First-principles data

The (100) face of CsCuF<sub>3</sub> (I4/mcm, no. 140) (12.9 Å film) was studied in DFT-PBEsol, where its calculated band gap equals 0.00 eV.
The (110) face of Ru<sub>2</sub>CoCuAl<sub>2</sub> (P4/mmm, no. 123) (4.1 Å film) was studied in DFT-PBEsol, where its surface energy equals 2.27 J/m².
The (010) face of Ta<sub>2</sub>Ni<sub>2</sub>GeSi (Pmc2<sub>1</sub>, no. 26) (14.1 Å film) was studied in BEEF-vdW, where its work function equals 4.42 eV.
Within DFT-HSE06, the (110) surface of Ti2WRu (P4/mmm) (10.9 Å film) is found to have a work function of 4.55 eV.
Within r2SCAN+SOC, Ge<sub>In</sub> in MgTiPdIn (P4mm, no. 99) (1 in 8) is found to have a substitution energy of 0.04 eV.
A neutral B vacancy in ScRh2NiB (P4/mmm) (30-atom cell, from the pure elements) was studied in DFT-r2SCAN, where its formation energy equals 1.23 eV.
Within SOGGA, Mg<sub>2</sub>Y<sub>3</sub>In (P-3m1, no. 164) is found to have a density of states within about 0.2 eV of the Fermi level of 0.935 states/eV per atom.
Within r2SCAN+SOC, the (11-20) face of Ti<sub>2</sub>NSb (P6<sub>3</sub>/mmc, no. 194) (8.0 Å film) is found to have a calculated band gap of 0.00 eV.
Cd<sub>3</sub>Zn<sub>3</sub>Se<sub>5</sub>Te (Cm, no. 8) was studied in DFT-PBEsol, where its volume equals 26.1 Å³ per atom.
S<sub>O</sub> (site 3 of 5) in BaTiO<sub>3</sub> (C222<sub>1</sub>, no. 20) (1 in 18) was studied in optPBE-vdW (remark: doubtful: it includes the strain energy of another functional's geometry), where its substitution energy equals 3.46 eV.
Y<sub>2</sub>Pt<sub>6</sub>Si (R-3m, no. 166) was studied in SOGGA11 (remark: doubtful: it includes the strain energy of another functional's geometry), where its formation energy equals -1.11 eV per atom.
The (10-10) face of Zr<sub>3</sub>CoAl<sub>3</sub>Sn<sub>2</sub> (P-62m, no. 189) (6.0 Å film) was studied in DFT-r2SCAN, where its mean distance to the nearest neighbour equals 2.601 Å, its distance between the film's outermost nuclei equals 4.346 Å and its shortest distance between two atoms equals 2.465 Å.